InAlN2 (space group R-3m), at 10 GPa by SCAN -> calculated band gap 2.82 eV; vs expt.: Al0.5In0.5N (alloy, wurtzite, P63mc): optical gap = 2.56 eV (film, sputtered on sapphire, degenerate n-type 10^20-10^21 cm-3, Burstein-Moss shifted)
hexagonal Ga2S3 (space group P61), +2% biaxial strain in the (0001) plane by DD-r²SCANH -> calculated band gap 3.51 eV; vs expt.: unstrained Ga2S3 (Cc): band gap = 3.2 eV
Hf3S2Se3Te (space group Cm) by HSE06+D3(BJ) -> calculated band gap 0.59 eV
monoclinic Ca<sub>3</sub>RhC<sub>4</sub> (space group No. 12) by HSEsol -> calculated band gap 0.00 eV
tetragonal Nb<sub>3</sub>In (space group No. 123) by HISS -> calculated band gap 0.00 eV; vs expt.: Nb3In (Pm-3n): band gap = 0 eV (a metal, no gap)
FrRb2I2Br (space group Cm) by DD-RSH-CAM+SOC -> calculated band gap 6.10 eV
Ti2Nb2C3 (space group I4/mmm), on the lattice of Ti2W2C3 by HSE06 -> calculated band gap 0.00 eV
tetragonal LiAgGa<sub>2</sub>S<sub>4</sub> (space group No. 121) by HSE06 -> calculated band gap 2.60 eV
monoclinic AlGeTe<sub>3</sub> (space group No. 12) by HSE06 -> calculated band gap 1.69 eV
monoclinic Hf<sub>3</sub>Se<sub>4</sub>Te<sub>2</sub> (space group No. 12), (100) in-plane biaxial strain of -1.5% by MGGAC -> calculated band gap 0.27 eV
tetragonal PtPd<sub>2</sub>NiGe<sub>2</sub> (space group No. 115) by AM05 -> calculated band gap 0.00 eV
In2PAs (space group R3m), +1% biaxial strain in the (0001) plane by PBEsol+D3 (remark: doubtful: the gap is so narrow that the bands may be crossed or inverted) -> calculated band gap 0.06 eV
tetragonal AlGe<sub>2</sub>Sb (space group No. 122), at the lattice parameters of GaGe<sub>2</sub>Sb by GW (G0W0@r²SCAN) -> calculated band gap 0.89 eV
monoclinic Cu<sub>2</sub>InGaO<sub>4</sub> (space group No. 12) by HSE06 -> calculated band gap 1.89 eV
monoclinic CdSnPAs (space group No. 9) by LDA -> calculated band gap 0.00 eV
ZrGeO4 (space group I41/a) by HSE06 -> calculated band gap 5.78 eV